We ran HSE06 on BaMg2AuZn (I4mm) and found that its theoretical bandgap is 0.00 eV. When a (001) surface slab of Ni₄Au₂Si₇ (~8 Å thick, outermost Ni replaced by Pd) is calculated with HSE06, the theoretical bandgap is 0.00 eV. We ran HSE12s on the (10-11) surface of RuPt (R-3m) (7.0 Å film) and found that its theoretical bandgap is 0.00 eV. When a (110) slab of MgAuAg₃ (Cmcm, #63) (7.9 Å thick) is calculated with HSE06, the theoretical bandgap is 0.00 eV.